Computed values

| compound | symmetry | case | experiment | functional | remark | result |
|---|---|---|---|---|---|---|
| BiN2Th2 | I4/mmm | - | - | HSE06 | - | formation energy from the elements -1.6 eV/atom |
| CdGa2S2Se2 | C2 | (10-1) slab | - | r²SCAN+rVV10 | - | ionization potential (semilocal DFT) 6.98 eV; electron affinity (semilocal DFT) 4.65 eV |
| CaCu5-type Cu5Y | P6/mmm | - | - | r2SCAN | - | formation energy from the elements -0.2 eV/atom |
| InAs under −1.2% strain | - | - | - | VASP (HSE06, coarse mesh) | - | common logarithm of the Auger coefficient for the direct eeh process -27.41 cm⁶/s; base-10 logarithm of the direct hole Auger coefficient -27.46 cm⁶/s; energy of the lowest X or L valley above the Γ valley 1.12 eV |
| Br/H-terminated Ge(111) (Br:H = 2:1, ε = +0.5%) | - | - | - | VASP (PBE) | - | grafting energy (ΔE_graft) -0.453 eV per site |
| I2La2Te | R-3m | - | - | vdW-DF3-opt2 | - | atomic volume 38 Å³/atom |
| SeZn | - | (110) slab | ionisation energy 6.82 eV ((110) face, photothreshold) | r²SCAN+rVV10 | - | ionization potential 6.0 eV |
| Cl3Tl | Cmcm | (021) slab | - | r²SCAN+rVV10 | perhaps lowered by a distortion | γ_surf 0.1 J/m2 |
| BaCa2FKSb2 | P4/nmm | - | - | r2SCAN | - | computed lowest direct bandgap 1.95 eV |
| LaRu2Th | Pm-3m | - | - | r²SCAN+rVV10 | - | magnetization M 0.0 μB per atom |
| antiperovskite InNSc3 | Pm-3m | (111) slab | - | PBE | - | γ_surf 1.7 J/m2 |
| K3La4Na3O9 | R3m | - | - | r2SCAN | - | atomic volume 17 Å³/atom |